[r²SCAN] alpha-aluminum(III) oxide (space group R-3c), O-site vacancy, μ_tot(q = +1) = 1 μB, μ_tot(q = 0) = 0 μB (remark: this method missed its lab check): E(1+/0) - E_VBM = 3.32 eV, donor ionization energy (1+/0) = 3.83 eV
[r²SCAN with HSE06 band edges] monoclinic hafnium(IV) oxide, Si interstitial (remark: a lower state may be missing; the host's gap may be too narrow): E(2+/0) - E_VBM = 4.57 eV, E_CBM - E(2+/0) = 1.12 eV
[dielectric-dependent range-separated hybrid r²SCAN] Pb_Se in free-standing monolayer 2H-WSe2 (remark: such values missed their lab check): E(1−/2−) - E_VBM = 2.62 eV, E_CBM - E(1−/2−) = -0.04 eV, position of the -1/-2 defect transition level relative to E_vac = -3.15 eV
[DD-r²SCAN] zinc-blende indium monophosphide, Au on the In site, μ_tot(q = 0) = 2 μB, μ_tot(q = -1) = 1 μB (remark: the spin is unsure): acceptor ionization energy (0/1−) = 0.53 eV, E_CBM - E(0/1−) = 0.94 eV
[HSE06] rutile SnO2 (space group P42/mnm), Cu on Sn's site (remark: less sure for a partly filled d or f shell; the host's gap may be too narrow; this method missed its lab check): E(1+/0) - E_VBM = 0.23 eV, donor ionization energy (1+/0) = 2.63 eV, acceptor ionization energy (0/1−) = 0.75 eV, E_CBM - E(0/1−) = 2.11 eV, E(1−/2−) - E_VBM = 2.38 eV, E_CBM - E(1−/2−) = 0.48 eV
[r²SCAN with HSE06 band edges] HfZrO4 (space group Cmmm), C on Zr's site (remark: the host's gap may be too narrow; the carriers probably lie mostly on the host's atoms): E(0/2−) - E_VBM = 4.31 eV, E_CBM - E(0/2−) = 0.99 eV
[r²SCAN+rVV10 + SOC] Ge on Se's site in free-standing monolayer 1T-PtSe2 (remark: an unsure charge correction; such values missed their lab check): E(1−/2−) - E_VBM = 2.03 eV, E_CBM - E(1−/2−) = -0.64 eV, position of the -1/-2 defect transition level relative to E_vac = -3.72 eV
[r²SCAN] MgO (magnesium monoxide) (space group Fm-3m), B on the Mg site, energetically preferred configuration in each charge state (remark: not checked against measurements): acceptor ionization energy (0/1−) = 5.44 eV, pressure coefficient of ε(0/-1) − EV = 51 meV/GPa, pressure coefficient of EC − ε(0/-1) = 10 meV/GPa
[r²SCAN] β-trisilicon tetranitride, Se on the N site, N site with 3 Si ligands, mean bond length 1.73 Å, net spin moment 0 μB when the charge is +1 and 1 μB when it is 0, metastable geometry at charge +1 (remark: one charge is never the lowest (negative U); this method missed its lab check): E(1+/0) - E_VBM = 3.21 eV, donor ionization energy (1+/0) = 1.78 eV
[r²SCAN] InGaZnO4 (indium gallium zinc oxide) (space group P2/m), N on the O site neighboring Sn on the In site, cation-ordered structure, lowest-energy configuration for each charge state (remark: the pair may not be bound; not checked against measurements): E(1+/0) - E_VBM = 0.14 eV, pressure coefficient of ε(+1/0) − EV = -19 meV/GPa, pressure coefficient of EC − ε(+1/0) = 39 meV/GPa
[HISS] 4H-carborundum, O on the C site neighboring a Si-site vacancy, hk configuration, C(h) and Si(k) sites, total magnetic moment 2 μ_B for q = 0 and 1 μ_B for q = -1 (remark: this method missed its lab check): acceptor ionization energy (0/1−) = 2.29 eV, E_CBM - E(0/1−) = 1.39 eV
[r²SCAN+rVV10 + SOC] Au_W in free-standing monolayer 2H-WS2 (remark: such values missed their lab check): E(1−/2−) - E_VBM = 2.30 eV, E_CBM - E(1−/2−) = -0.59 eV, position of the -1/-2 defect transition level relative to E_vac = -3.42 eV
[r²SCAN+rVV10 with HSE06 band edges] GeAsSe (space group Pnna), B on Se's site: E(1+/0) - E_VBM = 0.37 eV, donor ionization energy (1+/0) = 1.90 eV, acceptor ionization energy (0/1−) = 1.23 eV, E_CBM - E(0/1−) = 1.04 eV
[DD-PBE0 on r²SCAN geometries] an extra In atom in hydrogenated amorphous silicon carbonitride (SiCN:H) with 39% H, mean over cells' lowest sites (remark: not checked against measurements; the glass is a bond-switching model): E(3+/1+) - E_VBM = 0.54 eV, E(1+/0) - E_VBM = 3.42 eV
[HSE06] diamond (carbon), substitutional Cd atom, energetically preferred configuration in each charge state: E(1+/0) - E_VBM = 1.60 eV, pressure coefficient of ε(+1/0) − EV = 2 meV/GPa, pressure coefficient of EC − ε(+1/0) = 4 meV/GPa
[HSE06] c-elemental silicon, substitutional Zn atom neighboring an O interstitial, energetically preferred configuration in each charge state (remark: the pair may not be bound): E(1−/2−) - E_VBM = 0.97 eV, pressure coefficient of ε(-1/-2) − EV = -2 meV/GPa, pressure coefficient of EC − ε(-1/-2) = -15 meV/GPa
[HSE06] h-boron nitride (space group P6_3/mmc), Mn on the B site (remark: less sure for a partly filled d or f shell; the host's gap may be too narrow; this method missed its lab check): E(1+/0) - E_VBM = 1.81 eV, donor ionization energy (1+/0) = 3.71 eV, acceptor ionization energy (0/1−) = 3.31 eV, E_CBM - E(0/1−) = 2.20 eV
[HSE06] W-doped 2H-MoSe2 monolayer (free-standing) with W replacing Mo and a neighbouring adsorbed H atom (remark: the same atoms are lower as another defect; such values missed their lab check): E(1+/0) - E_VBM = 0.89 eV, donor ionization energy (1+/0) = 1.09 eV, position of the +1/0 defect transition level relative to E_vac = -4.83 eV, acceptor ionization energy (0/1−) = 1.77 eV, E_CBM - E(0/1−) = 0.21 eV, position of the 0/-1 defect transition level relative to E_vac = -3.96 eV
[DD-RSH-CAM] ordered Sc0.125Al0.875N (space group Cm), Zn on the Al site, chemically ordered alloy, 2a site, 4 N neighbors, mean bond length 1.91 Å (remark: a lower state may be missing; this method missed its lab check): acceptor ionization energy (0/1−) = 1.48 eV, E_CBM - E(0/1−) = 4.53 eV
[G0W0@r²SCAN + r²SCAN relaxation energies] Si2CN4 (silicon carbodiimide nitride) (space group Aea2), Al interstitial (remark: a lower state may be missing; a charge may not be stable; an unsure finite-size correction; the carriers may be the host's own; the host's gap may be too narrow; not converged with the cell's size; not checked against measurements): E(3−/4−) - E_VBM = 6.45 eV
[dielectric-dependent range-separated hybrid r²SCAN] Mo on Zr's site in free-standing monolayer 1T-ZrSe2 (remark: depends on the cell's size; such values missed their lab check): E(1+/0) - E_VBM = 0.29 eV, donor ionization energy (1+/0) = 1.54 eV, position of the +1/0 defect transition level relative to E_vac = -6.21 eV
[r²SCAN] wurtzite ZnO (space group P63mc), Rh on Zn's site, net spin 1 μB at charge +2 and 2 μB at charge +1 (remark: this method missed its lab check): E(2+/1+) - E_VBM = 0.13 eV, E_CBM - E(2+/1+) = 1.13 eV
[DD-RSH-CAM] tetragonal lead(II) titanate, Sb on the Ti site (remark: this method missed its lab check): E(1+/1−) - E_VBM = 2.61 eV, E_CBM - E(1+/1−) = 1.27 eV
[G0W0@r²SCAN + r²SCAN relaxation energies] B-Ta2O5 (space group C2/c), Ce on Ta's site (remark: less sure for a partly filled d or f shell; the host's gap is unsure; not converged with the cell's size; not checked against measurements): E(1−/2−) - E_VBM = 3.97 eV
[DD-RSH-CAM] rutile titanium(IV) oxide (space group P4_2/mnm), Ag on the Ti site (remark: less sure for a partly filled d or f shell; a charge may not be stable): E(1+/0) - E_VBM = 0.73 eV, donor ionization energy (1+/0) = 3.34 eV, acceptor ionization energy (0/1−) = 0.83 eV, E_CBM - E(0/1−) = 3.24 eV
[r²SCAN+rVV10 on r²SCAN geometries] one additional Al atom in an sp²-bonded amorphous BN network, averaged over the lowest-energy site in each cell (remark: not checked against measurements; the glass is a bond-switching model; a charge between them is left out, as it didn't stay on the guest; inside a band): E(3+/1+) - E_VBM = -0.75 eV
[HSE06] Ta on Mo's site in free-standing monolayer 2H-MoTe2 (remark: such values missed their lab check): acceptor ionization energy (0/1−) = 0.50 eV, E_CBM - E(0/1−) = 1.07 eV, position of the 0/-1 defect transition level relative to E_vac = -4.72 eV
[PBEsol on r²SCAN geometries] interstitial Ca atom in organosilicate glass (SiCOH) with CH3:Si = 1:1, averaged over the lowest-energy site in each cell (remark: not checked against measurements; the glass is a bond-switching model): E(2+/0) - E_VBM = 3.07 eV
[HSE06] amorphous indium gallium zinc oxide (In:Ga:Zn = 2:1:3 in atomic ratio) with interstitial oxygen, site-averaged (remark: a learned potential made the glass; not checked against measurements, and a related check on crystals missed): E(0/2−) - E_VBM = 1.44 eV
[r²SCAN+rVV10] Nb on Hf's site in free-standing monolayer 1T-HfSe2 (remark: depends on the cell's size; such values missed their lab check): E(1−/2−) - E_VBM = 1.21 eV, E_CBM - E(1−/2−) = -0.26 eV, position of the -1/-2 defect transition level relative to E_vac = -4.69 eV
[G0W0@r²SCAN + r²SCAN relaxation energies] zinc-blende ZnSe (space group F-43m), Zr on Zn's site (remark: less sure for a partly filled d or f shell; the host's gap may be too narrow; not converged with the cell's size; not checked against measurements): E(2+/1+) - E_VBM = 1.64 eV
[r²SCAN with HSE06 band edges] ordered In0.125Al0.875N (space group Cm), P on the N site, chemically ordered alloy, 2a site, 4 Al neighbors, mean bond length 1.94 Å (remark: a charge may not be stable; an unsure finite-size correction; the host's gap may be too narrow): E(3+/2+) - E_VBM = 0.23 eV, E_CBM - E(3+/2+) = 4.30 eV